DFT results

Within PBE, neutral $\mathrm{V_{Sb}}$ (next to 3 Ga and 1 In) in CuPt-ordered InGaSb$_2$ (28-atom simulation cell) is found to have an average outward breathing displacement of the defect's nearest neighbours of 0.141 Å and a maximum change in position of a host atom of 1.007 Å. Neutral $\mathrm{V_{Sb}}$ (next to 1 Al and 3 B) in BAlSb$_2$ (space group R3m) (28-atom simulation cell) was studied in PBE, where its average outward breathing displacement of the defect's nearest neighbours equals 0.240 Å and its maximum change in position of a host atom equals 0.648 Å. Neutral $\mathrm{V_{Mo}}$ (next to 6 Se) in W$_2$Mo$_2$Se$_7$Te (space group P3m1) (36-atom simulation cell) was studied in PBE+D3(BJ), where its average outward breathing displacement of the defect's nearest neighbours equals -0.021 Å and its maximum change in position of a host atom equals 0.058 Å. Within PBEsol, a neutral Ce-on-Mn antisite in CeMn2Ge2 (space group I4/mmm) (25-atom cell) is found to have an average outward breathing displacement of the defect's nearest neighbours of 0.300 Å and a maximum change in position of a host atom of 0.300 Å. Within PBEsol, neutral $\mathrm{Mg_{Al}}$ in MgInAlO$_4$ (space group R3m) (28-atom simulation cell) is found to have an average outward breathing displacement of the defect's nearest neighbours of 0.116 Å and a maximum change in position of a host atom of 0.141 Å. Neutral $\mathrm{V_{S}}$ (site 1 of 3) in WMoS$_3$Te (space group P3m1) (24-atom simulation cell) was studied in rev-vdW-DF2, where its average outward breathing displacement of the defect's nearest neighbours equals -0.076 Å and its maximum change in position of a host atom equals 0.091 Å. Neutral $\mathrm{V_{La}}$ in anti-ThCr2Si2-type La$_2$BiO$_2$ (25-atom simulation cell) was studied in r2SCAN, where its average outward breathing displacement of the defect's nearest neighbours equals 0.197 Å and its maximum change in position of a host atom equals 0.756 Å. A neutral W-on-Mo antisite (site 1 of 2) in WMo3N4 (space group P-3m1) (32-atom cell) was studied in LDA, where its average outward breathing displacement of the defect's nearest neighbours equals -0.012 Å and its maximum change in position of a host atom equals 0.013 Å. Within LDA, neutral $\mathrm{V_{Hf}}$ (16-fold site) in Hf$_3$Ni$_2$Si$_3$ (space group Cmcm) (48-atom simulation cell) is found to have an average outward breathing displacement of the defect's nearest neighbours of -0.021 Å and a maximum change in position of a host atom of 0.139 Å. Within PBEsol, a neutral Rb vacancy in Rb (space group Im-3m) (32-atom cell) is found to have an average outward breathing displacement of the defect's nearest neighbours of -0.158 Å and a maximum change in position of a host atom of 0.158 Å. Within PBE, neutral $\mathrm{P_{Ga}}$ (site 2 of 2) in Ga$_3$AlP$_4$ (space group P$\bar{4}$m2) (32-atom simulation cell) is found to have an average outward breathing displacement of the defect's nearest neighbours of 0.010 Å and a maximum change in position of a host atom of 0.037 Å. Neutral $\mathrm{V_{Si}}$ in α-cristobalite SiO$_2$ (space group P4$_1$2$_1$2) (24-atom simulation cell) was studied in PBEsol, where its average outward breathing displacement of the defect's nearest neighbours equals -0.211 Å and its maximum change in position of a host atom equals 0.562 Å.